Computed values

Q: What does r2SCAN meta-GGA give for Sc₃O₂F₅ (space group No. 62) (temperature: 300 K)?
A: The frequency below which heat is carried in 100 nm grains (50%) is 108 cm-1 and the frequency below which heat is carried in 100 nm grains (90%) is 276 cm-1.

Q: What does r2SCAN+U give for Cr₂MoSiO₆ (space group No. 1) (temperature: 300 K)?
A: The frequency below which heat is carried in 100 nm grains (50%) is 113 cm-1 and the frequency below which heat is carried in 100 nm grains (90%) is 236 cm-1.

Q: What does r2SCAN meta-GGA give for BiPtScO₆ (space group No. 102) (temperature: 300 K)?
A: The frequency below which heat is carried in 100 nm grains (50%) is 79 cm-1 and the frequency below which heat is carried in 100 nm grains (90%) is 179 cm-1.

Task: estimate the r2SCAN meta-GGA result for SrTi(PO₄)₂ (space group No. 15) (temperature: 600 K).
Answer: frequency below which heat is carried in 100 nm grains (50%) 79 cm-1 and frequency below which heat is carried in 100 nm grains (90%) 545 cm-1

Task: estimate the r2SCAN meta-GGA result for LiBeP (space group No. 129) (temperature: 300 K).
Answer: frequency below which heat is carried in 100 nm grains (50%) 162 cm-1 and frequency below which heat is carried in 100 nm grains (90%) 295 cm-1

Task: estimate the r2SCAN meta-GGA result for Ca3Ta2O8 (space group C2/c) (at 300 K).
Answer: frequency below which heat is carried in 100 nm grains (50%) 57 cm-1 and frequency below which heat is carried in 100 nm grains (90%) 375 cm-1

Q: What does r2SCAN+U give for V₂O₃ (space group No. 2) (temperature: 300 K)?
A: The frequency below which heat is carried in 100 nm grains (50%) is 133 cm-1 and the frequency below which heat is carried in 100 nm grains (90%) is 300 cm-1.

Task: estimate the r2SCAN meta-GGA result for CaMg₂AsP (space group No. 156) (temperature: 300 K).
Answer: frequency below which heat is carried in 100 nm grains (50%) 97 cm-1 and frequency below which heat is carried in 100 nm grains (90%) 182 cm-1

Q: What does r2SCAN+U give for CoPt₃O₆ (space group No. 65) (temperature: 300 K)?
A: The frequency below which heat is carried in 100 nm grains (50%) is 114 cm-1 and the frequency below which heat is carried in 100 nm grains (90%) is 245 cm-1.

Task: estimate the r2SCAN meta-GGA result for Zr₂Ru₃Sb₂ (space group No. 160) (temperature: 300 K).
Answer: frequency below which heat is carried in 100 nm grains (50%) 102 cm-1 and frequency below which heat is carried in 100 nm grains (90%) 178 cm-1

Task: estimate the r2SCAN+U result for SrLaNiRuO₆ (space group No. 7) (temperature: 600 K).
Answer: frequency below which heat is carried in 100 nm grains (50%) 61 cm-1 and frequency below which heat is carried in 100 nm grains (90%) 221 cm-1

Task: estimate the r2SCAN+U result for TaVO₄ (space group No. 12) (temperature: 600 K).
Answer: frequency below which heat is carried in 100 nm grains (50%) 90 cm-1 and frequency below which heat is carried in 100 nm grains (90%) 329 cm-1

Task: estimate the r2SCAN+rVV10 result for Ba6Zn6ZrS14 (space group I4/mcm) (at 300 K).
Answer: frequency below which heat is carried in 100 nm grains (50%) 42 cm-1 and frequency below which heat is carried in 100 nm grains (90%) 250 cm-1

Q: What does r2SCAN meta-GGA give for MgGa2GeN4 (space group I-42m) (at 600 K)?
A: The frequency below which heat is carried in 100 nm grains (50%) is 126 cm-1 and the frequency below which heat is carried in 100 nm grains (90%) is 236 cm-1.

Task: estimate the r2SCAN meta-GGA result for MgIrTaO6 (space group P42nm) (at 600 K).
Answer: frequency below which heat is carried in 100 nm grains (50%) 73 cm-1 and frequency below which heat is carried in 100 nm grains (90%) 214 cm-1

Q: What does r2SCAN meta-GGA give for LiZnPS4 (space group I-4) (at 300 K)?
A: The frequency below which heat is carried in 100 nm grains (50%) is 54 cm-1 and the frequency below which heat is carried in 100 nm grains (90%) is 85 cm-1.

Task: estimate the r2SCAN meta-GGA result for Sr₂YbTaO₆ (space group No. 14) (temperature: 300 K).
Answer: frequency below which heat is carried in 100 nm grains (50%) 70 cm-1 and frequency below which heat is carried in 100 nm grains (90%) 200 cm-1

Q: What does r2SCAN meta-GGA give for Sr₃BN₃ (space group No. 123) (temperature: 300 K)?
A: The frequency below which heat is carried in 100 nm grains (50%) is 90 cm-1 and the frequency below which heat is carried in 100 nm grains (90%) is 262 cm-1.

Q: What does r2SCAN meta-GGA give for Fe3Al2Si3 (space group P-1) (at 300 K)?
A: The frequency below which heat is carried in 100 nm grains (50%) is 126 cm-1 and the frequency below which heat is carried in 100 nm grains (90%) is 294 cm-1.

Q: What does r2SCAN meta-GGA give for Zn₃BeSe₄ (space group No. 215) (temperature: 300 K)?
A: The frequency below which heat is carried in 100 nm grains (50%) is 64 cm-1 and the frequency below which heat is carried in 100 nm grains (90%) is 137 cm-1.

Task: estimate the r2SCAN+U result for trirutile Fe₂TeO₆ (temperature: 600 K).
Answer: frequency below which heat is carried in 100 nm grains (50%) 108 cm-1 and frequency below which heat is carried in 100 nm grains (90%) 278 cm-1

Task: estimate the r2SCAN+U result for Mn₃B₇O₁₃F (space group No. 161) (temperature: 600 K).
Answer: frequency below which heat is carried in 100 nm grains (50%) 85 cm-1 and frequency below which heat is carried in 100 nm grains (90%) 471 cm-1

Task: estimate the r2SCAN meta-GGA result for Ta3Si (space group P42/n) (at 600 K).
Answer: frequency below which heat is carried in 100 nm grains (50%) 76 cm-1 and frequency below which heat is carried in 100 nm grains (90%) 136 cm-1

Q: What does r2SCAN meta-GGA give for Ho₃CuGeS₇ (space group No. 173) (temperature: 300 K)?
A: The frequency below which heat is carried in 100 nm grains (50%) is 43 cm-1 and the frequency below which heat is carried in 100 nm grains (90%) is 95 cm-1.

Task: estimate the r2SCAN meta-GGA result for SrMg₃Si₂ (space group No. 12) (temperature: 300 K).
Answer: frequency below which heat is carried in 100 nm grains (50%) 58 cm-1 and frequency below which heat is carried in 100 nm grains (90%) 174 cm-1

Task: estimate the r2SCAN meta-GGA result for AuGaO₂ (space group No. 194) (temperature: 300 K).
Answer: frequency below which heat is carried in 100 nm grains (50%) 101 cm-1 and frequency below which heat is carried in 100 nm grains (90%) 253 cm-1

Task: estimate the r2SCAN+U result for TiVF₆ (space group No. 148) (temperature: 300 K).
Answer: frequency below which heat is carried in 100 nm grains (50%) 99 cm-1 and frequency below which heat is carried in 100 nm grains (90%) 333 cm-1

Q: What does r2SCAN meta-GGA give for RuIrF6 (space group P312) (at 600 K)?
A: The frequency below which heat is carried in 100 nm grains (50%) is 70 cm-1 and the frequency below which heat is carried in 100 nm grains (90%) is 152 cm-1.

Q: What does r2SCAN+rVV10 give for Ba2ZnSnS5 (space group Cmc21) (at 300 K)?
A: The frequency below which heat is carried in 100 nm grains (50%) is 43 cm-1 and the frequency below which heat is carried in 100 nm grains (90%) is 108 cm-1.

Q: What does r2SCAN meta-GGA give for ScSbO₄ (space group No. 14) (temperature: 300 K)?
A: The frequency below which heat is carried in 100 nm grains (50%) is 122 cm-1 and the frequency below which heat is carried in 100 nm grains (90%) is 290 cm-1.

Task: estimate the r2SCAN meta-GGA result for PtP₂ (space group No. 58) (temperature: 600 K).
Answer: frequency below which heat is carried in 100 nm grains (50%) 114 cm-1 and frequency below which heat is carried in 100 nm grains (90%) 267 cm-1

Task: estimate the r2SCAN+U result for MgV₂O₂F₆ (space group No. 1) (temperature: 600 K).
Answer: frequency below which heat is carried in 100 nm grains (50%) 64 cm-1 and frequency below which heat is carried in 100 nm grains (90%) 356 cm-1